Calculated properties

Q: What does r2SCAN+rVV10 give for cubic Cs2ZrI6?
A: The energy to give off solid I is 1.42 eV per atom and the mass that the first step gives off as I is 11.3 %.

Task: estimate the r2SCAN+D4 result for monoclinic Ac3Te2I5 [P21/m] (remark: the crystal is unstable).
Answer: energy to give off solid I 1.07 eV per atom